Simulation summary

Mo2TiS3Se3 (P3m1) / rVV10 / lowest optical phonon at the zone centre (negative if imaginary) 26.38 cm⁻¹